DFT results

## triclinic C₄H₈CoO₇ [P1̄, no. 2]
r2SCAN+U+rVV10 results
C11: 43.6 GPa
C12: 23.7 GPa
C13: 22.7 GPa
C22: 56.2 GPa
C23: 36.6 GPa
C33: 102 GPa

## C10H14N8O2 [P-1]
r2SCAN+rVV10 results
convex hull distance ΔE_hull: 188 meV per atom
atomization energy per atom: 4.70 eV atom⁻¹
crystallographic density Dx: 1.62 g/cc

## trigonal Cu₃(PO₄)₂ [P3̄m1, no. 164]
r2SCAN results
magnetic moment: 0.2 μ_B/atom

## tetragonal Ni₆InAs [P4/mmm, no. 123]
r2SCAN results
orbital-resolved DOS at EF for Ni 3d (eV⁻¹ per Ni atom): 0.71
orbital-resolved DOS at EF for In 5s (eV⁻¹ per In atom): 0.049
orbital-resolved DOS at EF for In 5p (eV⁻¹ per In atom): 0.048
orbital-resolved DOS at EF for As 4s (eV⁻¹ per As atom): 0.002
orbital-resolved DOS at EF for As 4p (eV⁻¹ per As atom): 0.13

## RbK2CuF8 [P2/m]
HSE06 results
max abs(m) in Cu atomic spheres: 0.52 μ_B
max abs(m) in F atomic spheres: 0.48 μ_B

## tetragonal Ag₈As [I4/mmm, no. 139]
r2SCAN results
interband part of Im ε(ω) at a photon energy of 3 eV: 5.7
interband part of Im ε(ω) at a photon energy of 5 eV: 4.0

## orthorhombic Y₂GaSi [Amm2, no. 38]
r2SCAN results
orbital-resolved DOS at EF for Y 4d (eV⁻¹ per Y atom): 0.49
orbital-resolved DOS at EF for Ga 4s (eV⁻¹ per Ga atom): 0.008
orbital-resolved DOS at EF for Ga 4p (eV⁻¹ per Ga atom): 0.18
orbital-resolved DOS at EF for Si 3p (eV⁻¹ per Si atom): 0.095

## La3Au2In3 [P-62m]
r2SCAN results
5s-projected electron count per In site in the occupied bands: 1.2
band center ε_5s − EF of occupied In states: -5.33 eV
5p-projected electron count per In site in the occupied bands: 2.0
band center ε_5p − EF of occupied In states: -1.97 eV

## HfPd6Au [P4/mmm]
r2SCAN results
distance between nearest palladium atoms: 2.78 Å
NN Hf–Pd separation: 2.79 Å
NN Pd–Au separation: 2.81 Å

## NbF5 [C2/m]
r2SCAN+SOC results
valence-band spin splitting Δv: 0.00 meV
VB spin-splitting coefficient α: 0.00 eV Å
spin splitting of the conduction band: 0.00 meV
spin-splitting coefficient αCB: 0.00 eV Å

## rhombohedral BaHgF₆ [R3̄m, no. 166]
r2SCAN results
average volume per atom: 16 Å^3/atom

## monoclinic Bi₃Sb₂ [Cm, no. 8]
r2SCAN+rVV10 results
B0: 37 GPa

## monoclinic Cs₃ScU₂Se₆ [C2/m, no. 12]
r2SCAN+rVV10 results
magnetisation μ0M: 0.18 T
Fermi-level spin polarization: 100 %

## monoclinic KFeTc₂O₈ [C2/m, no. 12]
r2SCAN+U results
energy width ΔE of the hyperbolic window: 0.11 eV
⟨ε2^inter⟩ (800–2500 nm): 3.0

## triclinic ZnNi₉O₁₀ [P1̄, no. 2]
r2SCAN+U results
C11: 344 GPa
C12: 146 GPa
C13: 142 GPa
C22: 350 GPa
C23: 134 GPa
C33: 357 GPa

## rhombohedral RbTl₂PuI₆ [R3, no. 146]
r2SCAN+U results
magnetic moment: 0.5 μ_B/atom